DFT results

Calculations on C on O's site next to W on Hf's site in HfZrO4 in Pc (polar orthorhombic phase, Hf and Zr in alternate (001) planes, charge -1, spin 1/2, on the O site with 1 Hf and 2 Zr at a mean 2.11 Å, about C1 symmetry, nucleus: W with 1 C at 1.79 Å and 5 O at 2.02 to 2.35 Å, part of the defect and with the most spin) with PBEsol on HSE06 geometries (remark: transition-metal guests' couplings missed their lab check; much of the isotropic part may be the PAW potential's error; the PAW potential made test molecules' isotropic parts too large; the orbital term is left out, and may be large; the isotropic part lacks core polarization) yield an isotropic component of the ¹⁸³W hyperfine interaction of -92.2 MHz.
Calculations on a lutetium atom occupying a hafnium lattice site next to a tungsten atom occupying a hafnium lattice site in monoclinic HfO₂ in P2₁/c, #14 (charge -1, spin 1, about C1 symmetry, nucleus: W with 7 O at 1.99 to 2.19 Å, part of the defect and with the most spin) with HSE06 (remark: transition-metal guests' couplings missed their lab check; much of the isotropic part may be the PAW potential's error; the PAW potential made test molecules' isotropic parts too large; the orbital term is left out, and may be large; the isotropic part lacks core polarization; in a test radical the isotropic part was over 25% off the all-electron value) yield an isotropic component of the ¹⁸³W hyperfine interaction of -179 MHz.